Computed values

compound, symmetry, system, theory, remark, net moment [μB/atom]
orthorhombic Fe2Ni3Pd3, "Pmmm, No. 47", "-3% biaxial strain in the (001) plane, other dimensions held", r2SCAN+rVV10, -, 1.22
rhombohedral GaGdRh5, "R-3, No. 148", -, PBE+U, -, 1.01
tetragonal Ag2CuFeO8P2, "P-4, No. 81", "+3% uniaxial strain along [001], other dimensions held", PBEsol, -, 0.36
cubic Ba2IrO6Zn, "Fm-3m, No. 225", -, MS1, -, 0.30
hexagonal iron(II) oxide, "P6_3/mmc, No. 194", spins 120° spiral, PBEsol, -, 0.00
orthorhombic Co3Cr, "Pmmm, No. 47", -, TM, doubtful, 0.59
tetragonal Ca3NdPd4, "P4/mmm, No. 123", -, HSE06, -, 0.11
TaCo2, I4/mmm, -, PBEsol+SOC, -, 0.65